DFT results

According to r²SCAN, Al2AuHf2 [P4/mbm, no. 127] has a plasma frequency ωp of 2.71 eV, a vF,rms of 4.66 ×10⁵ m/s, a ρ0λ product of 31.8 ×10⁻¹⁶ Ω m², a lowest Drude plasma frequency of 1.91 eV, a largest principal plasma frequency of 3.85 eV and a ρ × λ (best axis) of 15.7 ×10⁻¹⁶ Ω m².
According to r²SCAN, ordered BaZn2Sn0.5Si1.5 [P4mm, no. 99] has a plasma frequency ωp of 3.28 eV, a vF,rms of 7.48 ×10⁵ m/s, a ρ0λ product of 36.4 ×10⁻¹⁶ Ω m², a lowest Drude plasma frequency of 2.30 eV, a largest principal plasma frequency of 3.68 eV and a ρ × λ (best axis) of 30.4 ×10⁻¹⁶ Ω m².
According to r²SCAN, Sc5Ir4Zn [P4/mmm] has a plasma frequency ωp of 3.59 eV, a vF,rms of 6.21 ×10⁵ m/s, a ρ0λ product of 25.8 ×10⁻¹⁶ Ω m², a lowest Drude plasma frequency of 3.54 eV, a largest principal plasma frequency of 3.69 eV and a ρ × λ (best axis) of 25.6 ×10⁻¹⁶ Ω m².
According to r2SCAN+rVV10, GaBa6Br5 [C2/m, no. 12] has a plasma frequency ωp of 2.64 eV, a vF,rms of 4.98 ×10⁵ m/s, a ρ0λ product of 35.8 ×10⁻¹⁶ Ω m², a lowest Drude plasma frequency of 2.59 eV, a largest principal plasma frequency of 2.74 eV and a ρ × λ (best axis) of 33.6 ×10⁻¹⁶ Ω m².
At the r²SCAN level, Co2FeSe4 [C2/m] shows a plasma frequency ωp of 1.31 eV, a vF,rms of 2.13 ×10⁵ m/s, a ρ0λ product of 66.3 ×10⁻¹⁶ Ω m², a lowest Drude plasma frequency of 1.03 eV, a largest principal plasma frequency of 1.66 eV and a ρ × λ (best axis) of 45.3 ×10⁻¹⁶ Ω m².
According to r²SCAN, PdVTi2 [P4/mmm, no. 123] has a plasma frequency ωp of 2.93 eV, a vF,rms of 2.44 ×10⁵ m/s, a ρ0λ product of 15.7 ×10⁻¹⁶ Ω m², a lowest Drude plasma frequency of 2.35 eV, a largest principal plasma frequency of 3.18 eV and a ρ × λ (best axis) of 14.0 ×10⁻¹⁶ Ω m².
According to r²SCAN, ZnCuBa [P63/mmc, no. 194] has a plasma frequency ωp of 4.88 eV, a vF,rms of 6.19 ×10⁵ m/s, a ρ0λ product of 13.8 ×10⁻¹⁶ Ω m², a lowest Drude plasma frequency of 4.15 eV, a largest principal plasma frequency of 5.21 eV and a ρ × λ (best axis) of 13.1 ×10⁻¹⁶ Ω m².
According to r²SCAN, Mg2Sc [C2/m, no. 12] has a plasma frequency ωp of 3.25 eV, a vF,rms of 3.98 ×10⁵ m/s, a ρ0λ product of 20.4 ×10⁻¹⁶ Ω m², a lowest Drude plasma frequency of 2.81 eV, a largest principal plasma frequency of 3.50 eV and a ρ × λ (best axis) of 18.2 ×10⁻¹⁶ Ω m².
At the r²SCAN level, Hf2S3 [R-3, no. 148] shows a plasma frequency ωp of 3.23 eV, a vF,rms of 4.96 ×10⁵ m/s, a ρ0λ product of 23.8 ×10⁻¹⁶ Ω m², a lowest Drude plasma frequency of 1.62 eV, a largest principal plasma frequency of 3.79 eV and a ρ × λ (best axis) of 17.4 ×10⁻¹⁶ Ω m².
According to r²SCAN, Rh2Sc6O [P21/c, no. 14] has a plasma frequency ωp of 1.64 eV, a vF,rms of 1.63 ×10⁵ m/s, a ρ0λ product of 33.1 ×10⁻¹⁶ Ω m², a lowest Drude plasma frequency of 1.29 eV, a largest principal plasma frequency of 1.81 eV and a ρ × λ (best axis) of 27.8 ×10⁻¹⁶ Ω m².
According to r²SCAN, GaPdNiSr [R3m, no. 160] has a plasma frequency ωp of 5.24 eV, a vF,rms of 6.48 ×10⁵ m/s, a ρ0λ product of 12.1 ×10⁻¹⁶ Ω m², a lowest Drude plasma frequency of 2.22 eV, a largest principal plasma frequency of 6.22 eV and a ρ × λ (best axis) of 8.77 ×10⁻¹⁶ Ω m².
According to r²SCAN, Pd2LaSrGe4 [Amm2, no. 38] has a plasma frequency ωp of 4.68 eV, a vF,rms of 6.88 ×10⁵ m/s, a ρ0λ product of 15.8 ×10⁻¹⁶ Ω m², a lowest Drude plasma frequency of 2.87 eV, a largest principal plasma frequency of 5.68 eV and a ρ × λ (best axis) of 10.7 ×10⁻¹⁶ Ω m².